DFT results

## GeO2-covered Ge(001), Ge atom (bonded to 3 Ge at 2.46 to 2.52 Å; 0.0 Å from the defect's centre; 0.6 Å into the Ge from the interface) at a Ge dangling bond (backed by three Ge) (charge -1; 0.6 Å into the Ge from the interface) in a stack
HSE06 ΔSCF results
remark: atoms' shifts narrowly missed their lab check; one small model of the interface
core-level Ge 2p binding-energy shift (relative to the same atom without the defect): -0.99 eV

## zinc-blende Si0.5Ge0.5, silicon-site iridium (IrSi), an ordered alloy, charge -1, atom: Ge with 3 Si at 2.37 Å and 1 Ir at 2.38 Å, 2.4 Å from the defect
PBEsol ΔSCF on r²SCAN geometries results
remark: such values missed their lab check; metastable, as the same atoms form a lower defect; the ground state's spin is unsure; one k-point can split like atoms by about 0.3 eV
core-level Ge 2p binding-energy shift (relative to the perfect crystal): -0.85 eV

## SiO2 on Si0.5Ge0.5(001) biaxially strained to the Si lattice constant, Ge atom (bonded to 2 Si at 2.36 to 2.38 Å and 2 Ge at 2.42 to 2.43 Å; 3.3 Å from the defect's centre; 7.6 Å into the Si0.5Ge0.5 from the other interface) at interstitial H (charge +1; 8.3 Å into the Si0.5Ge0.5 from the interface) in a stack
r²SCAN ΔSCF on HSE06 geometries results
remark: atoms' shifts narrowly missed their lab check; one small model of the interface; the alloy is an ordered stand-in
core-level Ge 2p binding-energy shift (relative to the same atom without the defect): 0.38 eV

## pseudomorphic Si0.75Ge0.25 layer on the Si(001) substrate, Ge atom (bonded to 4 Si at 2.39 to 2.40 Å; 3.8 Å from the defect's centre; 6.2 Å into the Si0.75Ge0.25 from the other interface) at a Ge vacancy (charge 0; 7.6 Å into the Si0.75Ge0.25 from the interface) in a stack
HSE06 ΔSCF results
remark: atoms' shifts narrowly missed their lab check; one small model of the interface
core-level Ge 2p binding-energy shift (relative to the same atom without the defect): -0.10 eV

## rutile germanium oxide, germanium-site cadmium (CdGe), charge -2, atom: Ge with 6 O at 1.80 to 1.94 Å, 2.9 Å from the defect
HSE06 ΔSCF on r²SCAN geometries results
remark: such values missed their lab check
core-level Ge 2p binding-energy shift (relative to the perfect crystal): -0.97 eV

## SiO2 on Si0.75Ge0.25(001) biaxially strained to the Si lattice constant, Ge atom (bonded to 4 Si at 2.39 to 2.54 Å; 2.3 Å from the defect's centre; 0.5 Å into the Si0.75Ge0.25 from the interface) at a Ge vacancy (charge -1; spin moment 1 μB; 2.1 Å into the Si0.75Ge0.25 from the interface) in a stack
HSE06 ΔSCF results
remark: atoms' shifts narrowly missed their lab check; one small model of the interface; the alloy is an ordered stand-in; the mean of any spin-split line
core-level Ge 2p binding-energy shift (relative to the same atom without the defect): -0.60 eV

## HfO2 on Ge(001), Ge atom (bonded to 1 P at 2.40 Å and 3 Ge at 2.44 to 2.47 Å; bonded to the added P; 1.9 Å into the Ge from the interface) at a Ge dangling bond (backed by two Ge and one O) with P in place of the Ge (charge 0; 0.3 Å into the Ge from the interface) in a stack
PBEsol ΔSCF on HSE06 geometries results
remark: atoms' shifts narrowly missed their lab check; one small model of the interface; includes a wider rearrangement of the stack
core-level Ge 2p binding-energy shift (relative to the same atom without the defect): 0.04 eV
initial-state part of the Ge 2p shift (relative to the same atom without the defect): 0.02 eV
final-state (screening) part of the Ge 2p shift (relative to the same atom without the defect): 0.02 eV

## diamond-cubic Ge (space group Fd-3m), In on Ge's site next to S on Ge's site, at the measured lattice, charge +1, atom: Ge with 3 Ge at 2.45 to 2.47 Å and 1 S at 2.47 Å, 2.5 Å from the defect
r²SCAN ΔSCF results
remark: such values missed their lab check; one k-point can split like atoms by about 0.3 eV; less sure, as charge may have moved towards the hole
core-level Ge 2p binding-energy shift (relative to the perfect crystal): 0.83 eV
final-state (screening) part of the Ge 2p shift (relative to the perfect crystal): -0.02 eV

## wurtzite aluminum nitride, germanium–carbon defect pair (GeAl–CN), charge -2, atom: Ge with 1 C at 1.96 Å and 2 N at 2.06 Å, part of the defect
r²SCAN ΔSCF results
remark: such values missed their lab check
core-level Ge 2p binding-energy shift (relative to Ge on Al's site at charge +1): -3.78 eV
initial-state part of the Ge 2p shift (relative to Ge on Al's site at charge +1): -3.39 eV
final-state (screening) part of the Ge 2p shift (relative to Ge on Al's site at charge +1): -0.39 eV

## hexagonal lanthanum(III) oxide, vacancy–germanium defect pair (VO–GeLa), charge +3, on the O site with 6 La at 2.73 Å and the O site with 4 La at 2.37 to 2.45 Å, atom: Ge with 4 O at 1.78 to 1.80 Å, part of the defect
HSE06 ΔSCF on r²SCAN geometries results
remark: such values missed their lab check
core-level Ge 2p binding-energy shift (relative to Ge on La's site at charge +1): 0.12 eV

## unstrained Si0.25Ge0.75(001) with an overlayer of SiO2, Ge atom (bonded to 1 F at 1.75 Å, 1 Si at 2.45 Å and 2 Ge at 2.47 to 2.50 Å; bonded to the added F; 0.5 Å into the Si0.25Ge0.75 from the interface) at a Ge dangling bond (backed by two Ge and one Si) with added F (charge 0; 0.2 Å into the amorphous SiO2 from the interface) in a stack
HSE06 ΔSCF results
remark: atoms' shifts narrowly missed their lab check; one small model of the interface; the alloy is an ordered stand-in
core-level Ge 2p binding-energy shift (relative to the same atom without the defect): 0.65 eV

## 4H-silicon carbide (space group P63mc), germanium–fluorine defect pair (GeSi–FC), 4H polytype, charge +3, on the C site with 4 Si at 1.88 to 1.90 Å and the Si site with 4 C at 1.89 to 1.90 Å, atom: Ge with 3 C at 1.89 Å and 1 F at 2.36 Å, part of the defect
PBEsol ΔSCF on r²SCAN geometries results
remark: such values missed their lab check
core-level Ge 2p binding-energy shift (relative to Ge on Si's site at charge 0): 1.91 eV